compound	symmetry	case	method	result
NiZn2O4	Imma	substitutional Cd impurity at the Zn site (6-fold site), 1 out of 8	DFT-LDA	density of states within about 0.4 eV of the Fermi energy 0.402 states/eV per atom; M_tot per cell 0.000 μ_B; maximum local spin moment 0.000 μ_B
Nb3Te	Pm-3n	substitutional B impurity at the Te site, 1 out of 8	DFT (PBEsol)	density of states within about 0.4 eV of the Fermi energy 0.497 states/eV per atom